hydroxylated monoclinic ZrO2(-111), with 4.5 bridging OH per nm², reaction [C4H10O3P]H* + HfCl4 → [C4H10O3P]HfCl3* + HCl at a full inhibitor layer of butylphosphonic acid (bound by BuPO3H2 + OH* → PC4H10O3* + H2O; 4.5 per nm²), 1.33 nm² cell, gas at 10 Pa by transition-state theory on rev-vdW-DF2//r²SCAN+rVV10 (remark: not checked against measurements; a chelated product may be lower; an unconfirmed saddle; the reference layer relaxed to a lower form; with estimated vibrations) -> log10(r_net / s⁻¹) per site at 150 °C, competing reactions neglected -4.5, log10(r_net / s⁻¹) per site at 250 °C, competing reactions neglected -3.7, log10(r_net / s⁻¹) per site at 350 °C, competing reactions neglected -3.1
a-HfO2 with a surface OH coverage of 6.7 per nm², reaction O-H* + MoO2Br2 → O-MoO2Br* + HBr, 1.19 nm² cell, gas at 10 Pa by transition-state theory on ωB97M-V//r²SCAN+rVV10 (remark: r2SCAN+rVV10 missed its lab check on sticking probabilities; one patch of a glass that a learned potential made; with estimated vibrations) -> log10(r_net / s⁻¹) per site at 150 °C, competing reactions neglected 0.9, log10(r_net / s⁻¹) per site at 250 °C, competing reactions neglected 3.1, log10(r_net / s⁻¹) per site at 350 °C, competing reactions neglected 4.0, log10(r_net / s⁻¹) per site at 450 °C, competing reactions neglected 4.0
bare Pt(111), reaction [C6H7N]* + Ru(tmm)(CO)3 → [C6H7N]Ru(tmm)(CO)2* + CO (Ru(tmm)(CO)3 = tricarbonyl(trimethylenemethane)ruthenium) at a full inhibitor layer of aniline (bound by aniline → aniline*; 1.8 per nm²), 1.67 nm² cell, gas at 10 Pa by transition-state theory on r²SCAN+rVV10 (remark: not checked against measurements; a spectator ligand has slipped on or left its metal; an unconfirmed saddle; the product can fall back, so it assumes a further step that takes 1 s; the separated products may be too high; with estimated vibrations) -> log10(r_net / s⁻¹) per site at 150 °C, competing reactions neglected 3.3, log10(r_net / s⁻¹) per site at 250 °C, competing reactions neglected 2.3, log10(r_net / s⁻¹) per site at 350 °C, competing reactions neglected 0.1
bare Co(0001), reaction MoCl5 → MoCl4* + Cl*, 0.84 nm² cell, gas at 10 Pa by transition-state theory on rev-vdW-DF2//r²SCAN+rVV10 (remark: this method missed its lab check on sticking probabilities; an upper limit; its electronic state is in doubt; no saddle was found; the adsorbed molecule has a nearly broken bond) -> log10(r_net / s⁻¹) per site at 150 °C, competing reactions neglected 4.2, log10(r_net / s⁻¹) per site at 250 °C, competing reactions neglected 4.1, log10(r_net / s⁻¹) per site at 350 °C, competing reactions neglected 4.1, log10(r_net / s⁻¹) per site at 450 °C, competing reactions neglected 4.1
bare W(110), reaction Hf(NMe2)4 → Hf(NMe2)3* + NMe2* (Hf(NMe2)4 = tetrakis(dimethylamido)hafnium) at a full inhibitor layer of p-toluidine (bound by toluidine → C7H8N* + ½ H2; 2.0 per nm²), 1.48 nm² cell, gas at 10 Pa by transition-state theory on optB88-vdW//r²SCAN+rVV10 (remark: not checked against measurements; a by-product's leaving isn't counted; an unconfirmed saddle; other bonds change too; the inhibitors move aside, over an unknown barrier; with estimated vibrations) -> log10(r_net / s⁻¹) per site at 150 °C, competing reactions neglected -20.2, log10(r_net / s⁻¹) per site at 250 °C, competing reactions neglected -17.7, log10(r_net / s⁻¹) per site at 350 °C, competing reactions neglected -15.9
amorphous WO3 with 4.1 OH per nm² (a model of tungsten's native oxide), reaction O-H* + Hf(NMe2)4 → O-Hf(NMe2)3* + HNMe2 (Hf(NMe2)4 = tetrakis(dimethylamido)hafnium) at a full inhibitor layer of bis(dimethylamino)dimethylsilane (bound by SiMe2(NMe2)2 + 2 H* → SiC4H13N* + C2H7N; 2.0 per nm²), less one molecule per cell,, 1.46 nm² cell, gas at 10 Pa by transition-state theory on HSE06-D3(BJ)//r²SCAN+rVV10 (remark: not checked against measurements; from a constrained structure, not a true saddle; one patch of a glass that a learned potential made; the true top may be higher; with estimated vibrations) -> log10(r_net / s⁻¹) per site at 150 °C, competing reactions neglected -6.6, log10(r_net / s⁻¹) per site at 250 °C, competing reactions neglected -6.4, log10(r_net / s⁻¹) per site at 350 °C, competing reactions neglected -6.2
β-Si3N4(0001) with mixed OH/NH termination (6.0 and 6.0 groups per nm², respectively), reaction O-H* + HfI4 → O-HfI3* + HI, 1.50 nm² cell, gas at 10 Pa by transition-state theory on rev-vdW-DF2//r²SCAN+rVV10 (remark: this method missed its lab check on sticking probabilities; a lower path may exist; includes a surface proton's move; the slab has a lower form) -> log10(r_net / s⁻¹) per site at 150 °C, competing reactions neglected -3.3, log10(r_net / s⁻¹) per site at 250 °C, competing reactions neglected -2.8, log10(r_net / s⁻¹) per site at 350 °C, competing reactions neglected -2.6, log10(r_net / s⁻¹) per site at 450 °C, competing reactions neglected -2.3
bare Ru(0001), reaction Ru(tmm)(CO)3 → Ru(tmm)(CO)2* + CO* (Ru(tmm)(CO)3 = tricarbonyl(trimethylenemethane)ruthenium) at a full inhibitor layer of bis(dimethylamino)dimethylsilane (bound by SiMe2(NMe2)2 → SiC6H17N2* + ½ H2; 1.9 per nm²), 1.57 nm² cell, gas at 10 Pa by transition-state theory on rev-vdW-DF2//r²SCAN+rVV10 (remark: not checked against measurements; from a constrained structure, not a true saddle; the inhibitors move aside, over an unknown barrier; the top may be a constrained point on the way into the layer; with estimated vibrations) -> log10(r_net / s⁻¹) per site at 150 °C, competing reactions neglected -15.6, log10(r_net / s⁻¹) per site at 250 °C, competing reactions neglected -12.9, log10(r_net / s⁻¹) per site at 350 °C, competing reactions neglected -11.1
a-SiO2 with a surface OH coverage of 4.1 per nm², reaction O-H* + HfCl4 → O-HfCl3* + HCl at a full inhibitor layer of trimethoxy(propyl)silane (bound by Si(nPr)(OMe)3 + H* → SiC5H13O2* + CH4O; 2.8 per nm²), 1.45 nm² cell, gas at 10 Pa by transition-state theory on ωB97M-V//r²SCAN+rVV10 (remark: not checked against measurements; an unconfirmed saddle; one patch of a glass that a learned potential made; the separated products may be too high; the slab has a lower form; with estimated vibrations) -> log10(r_net / s⁻¹) per site at 150 °C, competing reactions neglected 0.1, log10(r_net / s⁻¹) per site at 250 °C, competing reactions neglected -0.2, log10(r_net / s⁻¹) per site at 350 °C, competing reactions neglected -0.5
Cu2O(100) model of the Cu native oxide, with 5.6 bridging OH sites per nm², reaction O-[C4H12NSi]* + MoCl5 → O-MoCl4* + [C4H12NSi]Cl at a full inhibitor layer of bis(dimethylamino)dimethylsilane (bound by SiMe2(NMe2)2 + H* → SiC4H12N* + C2H7N; 1.4 per nm²), less one molecule per cell,, 1.43 nm² cell, gas at 10 Pa by transition-state theory on HSE06-D3(BJ)//r²SCAN+rVV10 (remark: not checked against measurements; its electronic state is in doubt; with estimated vibrations) -> log10(r_net / s⁻¹) per site at 250 °C, competing reactions neglected -17.3, log10(r_net / s⁻¹) per site at 400 °C, competing reactions neglected -10.5, log10(r_net / s⁻¹) per site at 550 °C, competing reactions neglected -6.1
a-Al2O3 with a surface OH coverage of 7.2 per nm², reaction [C6H4N3]* + MoCl5 → Cl* + [C6H4N3]MoCl4 at a full inhibitor layer of benzotriazole (bound by benzotriazole + OH* → C6H4N3* + H2O; 3.6 per nm²), less one molecule per cell,, 1.11 nm² cell, gas at 10 Pa by transition-state theory on r²SCAN+rVV10 (remark: not checked against measurements; from a constrained structure, not a true saddle; one patch of a glass that a learned potential made; the slab has a lower form; the true top may be higher; with estimated vibrations) -> log10(r_net / s⁻¹) per site at 250 °C, competing reactions neglected -2.9, log10(r_net / s⁻¹) per site at 400 °C, competing reactions neglected -2.5, log10(r_net / s⁻¹) per site at 550 °C, competing reactions neglected -2.3
clean C54-TiSi2(001), reaction RuCpEt(CO)2 → C9H9O2Ru* + H* (by C-H scission; RuCpEt(CO)2 = dicarbonyl(cyclopentadienyl)(ethyl)ruthenium), 1.57 nm² cell, gas at 10 Pa by transition-state theory on optB88-vdW//r²SCAN+rVV10 (remark: r2SCAN+rVV10 missed its lab check on sticking probabilities; assumes that the H is carried off; includes a rearrangement of the surface; the adsorbed molecule has a nearly broken bond; the product is barely a minimum; the slab has a lower form; with estimated vibrations) -> log10(r_net / s⁻¹) per site at 150 °C, competing reactions neglected 3.9, log10(r_net / s⁻¹) per site at 250 °C, competing reactions neglected 4.2, log10(r_net / s⁻¹) per site at 350 °C, competing reactions neglected 4.1, log10(r_net / s⁻¹) per site at 450 °C, competing reactions neglected 4.1
bare Mo(110) slab, reaction [C2H3N3]* + Mo(CO)6 → [C2H3N3]Mo(CO)5* + CO at a full inhibitor layer of 1,2,4-triazole (bound by triazole → C2H3N3*; 2.6 per nm²), 1.54 nm² cell, gas at 10 Pa by transition-state theory on rev-vdW-DF2//r²SCAN+rVV10 (remark: not checked against measurements; from a constrained structure, not a true saddle; with estimated vibrations) -> log10(r_net / s⁻¹) per site at 150 °C, competing reactions neglected -7.9, log10(r_net / s⁻¹) per site at 250 °C, competing reactions neglected -6.8, log10(r_net / s⁻¹) per site at 350 °C, competing reactions neglected -6.0
bare TiN(100) slab, reaction Ru(chd)(CO)3 → Ru(chd)(CO)2* + CO* (Ru(chd)(CO)3 = tricarbonyl(1,3-cyclohexadiene)ruthenium) at a full inhibitor layer of acetylacetone (enol) (bound by Hacac → C5H7O2* + ½ H2; 3.4 per nm²), 1.78 nm² cell, gas at 10 Pa by transition-state theory on r²SCAN+rVV10 (remark: not checked against measurements; from a constrained structure, not a true saddle; its electronic state is in doubt; the final products' energy is unknown; with estimated vibrations) -> log10(r_net / s⁻¹) per site at 150 °C, competing reactions neglected -34.3, log10(r_net / s⁻¹) per site at 250 °C, competing reactions neglected -28.3, log10(r_net / s⁻¹) per site at 350 °C, competing reactions neglected -24.2
bare Cu(111) slab, reaction HfCp(NMe2)3 → C11H22HfN3* + H* (by C-H scission; HfCp(NMe2)3 = (cyclopentadienyl)tris(dimethylamido)hafnium) at a full inhibitor layer of ethanethiol (bound by EtSH → C2H5S* + ½ H2; 6.1 per nm²), less one molecule per cell,, 1.48 nm² cell, gas at 10 Pa by transition-state theory on optB88-vdW//r²SCAN+rVV10 (remark: not checked against measurements; a product has no bond to the surface, and might desorb; assumes that the H is carried off; the inhibitors move aside, over an unknown barrier; with estimated vibrations) -> log10(r_net / s⁻¹) per site at 150 °C, competing reactions neglected -10.6, log10(r_net / s⁻¹) per site at 250 °C, competing reactions neglected -9.1, log10(r_net / s⁻¹) per site at 350 °C, competing reactions neglected -8.0
a-Ta2O5 with a surface OH coverage of 4.7 per nm², reaction O-H* + Ru(EtCp)(NC4H4) → O-Ru(EtCp)* + pyrrole (Ru(EtCp)(NC4H4) = (ethylcyclopentadienyl)(pyrrolyl)ruthenium), 1.27 nm² cell, gas at 10 Pa by transition-state theory on r²SCAN+rVV10 (remark: this method missed its lab check on sticking probabilities; a lower path may exist; one patch of a glass that a learned potential made; the slab has a lower form) -> log10(r_net / s⁻¹) per site at 150 °C, competing reactions neglected -4.1, log10(r_net / s⁻¹) per site at 250 °C, competing reactions neglected 0.1, log10(r_net / s⁻¹) per site at 350 °C, competing reactions neglected 2.5, log10(r_net / s⁻¹) per site at 450 °C, competing reactions neglected 2.5